First-principles data

single-layer CuInP₂S₆ with the CuInP₂S₆ structure, at +1% biaxial strain, in a form with the mobile ion in the middle plane, moved towards the phosphorus, on the polar form's lattice / r2SCAN (remark: not checked against measurements) / total energy referenced to the polar configuration: 317.00 meV per 10-atom cell